Simulation summary

1. P₂Se (P2₁/m), +1.5% biaxial strain parallel to (001): DFT (LDA) lowest optical phonon at the zone centre (negative if imaginary) 72.08 cm⁻¹
2. MAX-phase Ti₂AlN: MACE-MPA-0 (machine-learned potential) (remark: without LO-TO splitting) highest zone-center phonon 512 cm⁻¹
3. Cd3Zn3O2Te4 (Cm): r2SCAN+D3(BJ) formation energy -0.6 eV per atom
4. TiVTaS₆ (P3m1): PBEsol+DMFT largest lasting moment of a d shell in the paramagnet 0.795 μB, largest instantaneous moment of a d shell 1.940 μB, mass enhancement of the quasiparticles 1.600
5. Cu2In2S3Te (C2): DFT (PBEsol) bulk modulus 68 GPa
6. cubic perovskite BaMoO₃ (Pm3̄m): RPA@r2SCAN formation energy -2.6 eV per atom; vs measured: formation enthalpy = -1234 kJ/mol
7. Zr₃NbPd₂ (P4/mmm): hybrid DFT (HSE06) (remark: without LO-TO splitting) highest zone-center phonon 228 cm⁻¹
8. Rb₂LaScS₄ (P2/m): r2SCAN+D3(BJ)-ATM formation energy -2.1 eV per atom
9. In2AlNSb2 (P3m1), at 4 GPa: r2SCAN+rVV10 density of states within about 0.2 eV of the Fermi level 0.163 states/eV per atom
10. ordered Mo₀.₂₅W₀.₇₅O₃ (P4): hybrid DFT (HSE06) calculated band gap 1.6 eV
11. Sc2BiAsO6 (R3m): hybrid DFT (HSE06) (remark: doubtful: it includes the strain energy of another functional's geometry) formation energy -2.4 eV per atom
12. ScAlN2 (R-3m): r2SCAN-L volume 10 Å³ per atom